Within SCAN+rVV10, Pd2B (space group No. 58) (uniaxially strained by -2.4% along [010]) is found to have a calculated bandgap energy of 0.00 eV. Na3TaF8 (space group No. 15) ((100) biaxial strain, ε = -2%) was studied in evGW0@r2SCAN, where its calculated bandgap energy equals 10.09 eV. Within GGA-PBEsol, PtAlIn (space group P4/nmm) (+1.5% uniaxial strain along [100]) is found to have a calculated bandgap energy of 0.00 eV. VPt (space group No. 129) (fixed VNi cell) was studied in AM05, where its calculated bandgap energy equals 0.00 eV. TaW3S5Te3 (space group P3m1) (-2.25% biaxial strain in the (0001) plane) was studied in DFT-LDA, where its calculated bandgap energy equals 0.00 eV. Within GGA-PBEsol, ordered Cd0.6Zn0.4S0.4Te0.6 (space group No. 44) is found to have a calculated bandgap energy of 0.62 eV. Hf2FePtSb2 (space group No. 122) was studied in ωB97X, where its calculated bandgap energy equals 5.54 eV. Within HSE, Ga4Y3N7 (space group R3m) is found to have a calculated bandgap energy of 1.67 eV. cubic perovskite PbVO3 (fixed BaVO3 cell) was studied in LDA+U, where its calculated bandgap energy equals 0.00 eV. Within DFT-LDA, W2Co3PtNi2 (space group No. 25) is found to have a calculated bandgap energy of 0.00 eV. Within GGA-PBEsol, AgSnZnMnSe4 (space group C2) (spins 120° spiral) is found to have a calculated bandgap energy of 0.00 eV. Within HSE12s, SnPdTe3Se (space group No. 156) is found to have a calculated bandgap energy of 0.00 eV. GaB5P6 (space group No. 156) ((10-10) biaxial strain, ε = -1.5%) was studied in GGA-PBEsol, where its calculated bandgap energy equals 0.00 eV. ordered LaAl0.5In0.5O3 (space group No. 148) (fixed La2ScAlO6 cell) was studied in GW (G₀W₀@PBE), where its calculated bandgap energy equals 6.59 eV. Within r2SCAN+D3(BJ), C8H6S2 (space group No. 14) (uniaxially strained by -0.75% along [001]) is found to have a calculated bandgap energy of 2.70 eV. Co3NiSe4S4 (space group C2/m) was studied in HSE, where its calculated bandgap energy equals 0.00 eV.